Simulation summary

| Compound | Symmetry | Case | Method | Remark | Substitution energy E$_{sub}$ [eV] |
|---|---|---|---|---|---|
| LiMnNbO$_4$ | P4$_3$22, No. 95 | point defect $\mathrm{N_{O}}$ (site 1 of 2), sublattice concentration 1/16 | GGA-PBE | - | 3.5 |
| Cd$_3$ZnSeS$_3$ | Pmm2, No. 25 | point defect $\mathrm{As_{S}}$ (next to 3 Cd and 1 Zn), sublattice concentration 1/12 | r2SCAN+rVV10 | - | 2.7 |
| SiO$_2$ | P1, No. 1 | point defect $\mathrm{Sb_{Si}}$ (site 3 of 4), sublattice concentration 1/8 | revPBE | doubtful: it includes the strain energy of another functional's geometry | 6.1 |
| GaAlN2 | C222 | Hg substituting for Al, under -0.5% of biaxial strain in the (110) plane ({100} on the underlying cubic axes), 1 in 8 | GGA-PBE | - | 7.0 |
| Cu3Au-type PtNi$_3$ | - | point defect $\mathrm{Zn_{Pt}}$, sublattice concentration 1/8 | PET-OMat-S (machine-learned potential) | - | -0.2 |
| Ba2HfZrO6 | P4/mmm | Sr substituting for Ba, 1 in 6 | PET-OMat-S (machine-learned potential) | - | 0.1 |
| Th$_2$SbO$_2$I | P4mm, No. 99 | point defect $\mathrm{Cl_{I}}$, sublattice concentration 1/4 | AM05 | doubtful: it includes the strain energy of another functional's geometry | -0.9 |
| Cd3Zn3S5Te | P3m1 | Cu substituting for Zn (site 1 of 3), 1 in 9 | DFT-LDA | doubtful | 1.5 |
| HfZr3Si4S4 | I4mm | Cl substituting for S (next to 5 Zr), 1 in 8 | GGA-PBEsol | - | 0.9 |
| Sn$_2$Ge$_5$Si | P3m1, No. 156 | point defect $\mathrm{Sb_{Sn}}$ (next to 1 Ge and 3 Si), sublattice concentration 1/8 | PW91 | doubtful | 0.3 |
| BiSbSTe$_2$ | - | point defect $\mathrm{Sn_{Bi}}$ in a sheet, sublattice concentration 1/4 | GGA-PBEsol | doubtful: it includes the strain energy of another functional's geometry | 0.4 |
| Sn$_2$Si$_3$C$_4$Ge | P3m1, No. 156 | point defect $\mathrm{B_{C}}$ (next to 3 Si and 1 Sn), sublattice concentration 1/16 | GGA-PBEsol | doubtful: it includes the strain energy of another functional's geometry | -1.3 |
| Na$_4$PBr | R$\bar{3}$m, No. 166 | point defect $\mathrm{S_{Br}}$, sublattice concentration 1/4 | PET-OMat-S (machine-learned potential) | - | 0.6 |
| SnSi5C6 | Cm | Al substituting for Sn, 1 in 4 | GGA-PBE | - | -0.9 |
| delafossite CuInO2 | R-3m | Cd substituting for In, 1 in 7 | MACE-MPA-0+D3(BJ) (machine-learned potential) | - | 1.5 |
| rock-salt CdO | - | point defect $\mathrm{Hg_{Cd}}$, sublattice concentration 1/16 | r²SCAN | - | 2.1 |